Calculated properties

Q: What does r²SCAN give for tetragonal PdPt4Zn5 in P4/mmm?
A: The E_form is -0.63 eV/atom.

Q: What does r²SCAN+rVV10 give for rhombohedral K3Sm3NpS8 in R-3m?
A: The hole eff. mass (ab plane) is 5.9 m₀.

Task: estimate the r²SCAN result for La6Mg3Zn in P21/m.
Answer: ⟨q_Bader⟩(La) 0.46 e, ⟨q_Bader⟩(Mg) -0.46 e and ⟨q_Bader⟩(Zn) -1.37 e

Task: estimate the r²SCAN result for YSc4O in Cmcm.
Answer: volume-normalised absorption cross-section of a small spherical particle in water over 400–700 nm 23 μm²/μm³ and volume-normalised absorption cross-section of a small spherical particle in water over 700–1350 nm 7.4 μm²/μm³

Q: What does r²SCAN give for Tl2SrCr2O8 in R-3m?
A: The electron effective mass is 5.20 m₀.

Task: estimate the r²SCAN result for monoclinic Hf2NiGe in P21/m.
Answer: CIE 1976 lightness 73, a* 5, color parameter b* 7 and chroma (C*_ab) 8

Q: What does r²SCAN give for tetragonal Zr4RuRh in P4/mmm (remark: metallic, and in good metals electrons carry most of the heat)?
A: The electronic thermal conductivity from the Wiedemann–Franz law at 300 K is 24 W m⁻¹ K⁻¹, the bulk-to-shear modulus ratio is 2.28, the longitudinal elastic wave velocity (v_l) is 5.24 km/s, the transverse sound velocity is 2.76 km/s, the average sound velocity is 3.08 km/s, the Debye temperature is 343 K and the amorphous limit of the lattice thermal conductivity is 0.84 W m⁻¹ K⁻¹.

Q: What does r²SCAN give for tetragonal V2MoCr in P4/mmm?
A: The ⟨q_Bader⟩(V) is 0.54 e, the ⟨q_Bader⟩(Mo) is -0.73 e and the ⟨q_Bader⟩(Cr) is -0.36 e.

Q: What does r²SCAN give for orthorhombic ScZnAl2 in Ama2?
A: The imaginary dielectric function ε_2 (interband only) at 3 eV is 18 and the imaginary dielectric function ε_2 (interband only) at 5 eV is 11.

Task: estimate the r²SCAN result for orthorhombic Ca3RuN3 in Cmcm.
Answer: bulk-to-shear modulus ratio 1.67, longitudinal elastic wave velocity (v_l) 6.56 km/s, transverse sound velocity 3.78 km/s, average sound velocity 4.20 km/s, Debye temperature 500 K and amorphous limit of the lattice thermal conductivity 1.3 W m⁻¹ K⁻¹

Task: estimate the r²SCAN+SOC result for orthorhombic TlNbWO6 in Imma.
Answer: VB spin splitting 0.00 meV, α (VB spin splitting) 0.00 eV Å, spin-orbit-induced spin splitting in the conduction band 0.00 meV and SOC-induced spin-splitting parameter α (conduction band) 0.00 eV Å

Q: What does r²SCAN give for trigonal LaMgNi2P2 in P-3m1?
A: The E_form is -0.96 eV/atom.

Q: What does r²SCAN give for monoclinic LiCaMoO4Cl in P21/m?
A: The avg. Bader vol. (Li) is 3.5 Å3, the avg. Bader vol. (Ca) is 12.5 Å3, the avg. Bader vol. (Mo) is 11.1 Å3, the avg. Bader vol. (O) is 18.8 Å3 and the avg. Bader vol. (Cl) is 33.4 Å3.

Q: What does r²SCAN give for tetragonal ordered Zr0.5Ti1.5Ge in I4mm?
A: The net magnetic moment μ is 0.00 μ_B/atom.

Q: What does r²SCAN give for monoclinic ordered TaGa1.5Al0.5 in C2/m?
A: The elastic modulus c44 is 51.5 GPa, the elastic modulus c55 is 47.5 GPa, the elastic modulus c66 is 89.4 GPa, the elastic modulus c15 is -6.4 GPa, the elastic modulus c25 is -1.4 GPa and the elastic modulus c35 is 10.0 GPa.

Task: estimate the r²SCAN result for CoPt6Cu in P4/mmm.
Answer: nearest-neighbour bond length d(Co–Pt) 2.73 Å, nearest-neighbour bond length d(Pt–Cu) 2.73 Å and distance between nearest platinum atoms 2.73 Å

Task: estimate the r²SCAN result for tetragonal Ca2AgIn5 in I4/mmm.
Answer: Ag 4d electron count per atom (filled states) 9.8, band center ε_4d − E_F of occupied Ag states -4.72 eV, In 5s electron count per atom (filled states) 1.3, band center ε_5s − E_F of occupied In states -5.12 eV, In 5p electron count per atom (filled states) 2.3 and band center ε_5p − E_F of occupied In states -2.57 eV

Task: estimate the r²SCAN result for orthorhombic CaIr5Zn7 in Imm2.
Answer: calculated band gap in the presence of spin-orbit coupling 0.00 eV

Task: estimate the r²SCAN+rVV10 result for rhombohedral Cs4CeAc3S8 in R-3m.
Answer: Cs 5p electron count per atom (filled states) 5.9, barycentre of the filled part of the Cs 5p band referenced to the valence band edge E_v -9.37 eV, Ce 5d electron count per atom (filled states) 1.6, Ce 4f electron count per atom (filled states) 1.2, barycentre of the filled part of the Ce 4f band referenced to the valence band edge E_v -0.25 eV and Ac 6d electron count per atom (filled states) 1.7

Q: What does r²SCAN give for LaY2Co6 in P6/mmm?
A: The atomic volume is 18.3 Å³/atom.

Q: What does r²SCAN+rVV10 give for monoclinic K2U2TiTe6 in C2/m?
A: The ⟨q_Bader⟩(K) is 0.80 e, the ⟨q_Bader⟩(U) is 1.72 e, the ⟨q_Bader⟩(Ti) is 1.47 e and the ⟨q_Bader⟩(Te) is -1.09 e.

Task: estimate the r²SCAN result for LaRhAuSi2 in I-4m2.
Answer: La 5d electron count per atom (filled states) 2.2, band center ε_5d − E_F of occupied La states -2.79 eV, La 4f electron count per atom (filled states) 0.2, band center ε_4f − E_F of occupied La states -2.28 eV, Rh 4d electron count per atom (filled states) 8.4 and band center ε_4d − E_F of occupied Rh states -2.54 eV

Q: What does HSE06 give for chalcopyrite MgSnSb2?
A: The calculated bandgap is 1.03 eV.

Q: What does r²SCAN give for monoclinic Au8Al2Ge in C2/m?
A: The imaginary dielectric function ε_2 (interband only) at 0.5 eV is 107, the imaginary dielectric function ε_2 (interband only) at 0.75 eV is 97, the imaginary dielectric function ε_2 (interband only) at 1 eV is 69, the imaginary dielectric function ε_2 (interband only) at 1.25 eV is 49, the imaginary dielectric function ε_2 (interband only) at 1.5 eV is 35 and the imaginary dielectric function ε_2 (interband only) at 2 eV is 20.